According to DD-PBE0 on HSE06 geometries, the point defect W_Si in 3C-SiC in F-43m, cubic (3C polytype, charge +1, spin 1/2, about D2d symmetry, nucleus: C with 4 Si at 1.87 to 1.89 Å, 4.77 Å from the atom with the most spin, mean of 8 alike) has an isotropic ¹³C hyperfine coupling a of 3.87 MHz, an axial ¹³C hyperfine coupling b (A∥ = a + 2b) of 0.42 MHz and a net spin on the atom (in its Voronoi cell) of 0.004 electrons.
According to PBEsol on HSE06 geometries, the (Va_C + Va_C) complex in cubic diamond (C) (charge -1, spin 1/2, about Cs symmetry, nucleus: C with 4 C at 1.54 to 1.55 Å, 2.46 Å from the atom with the most spin, mean of 4 alike) (remark: may be spin-contaminated) has an isotropic ¹³C hyperfine coupling a of 19.4 MHz, an axial ¹³C hyperfine coupling b (A∥ = a + 2b) of 2.63 MHz and a net spin on the atom (in its Voronoi cell) of 0.021 electrons.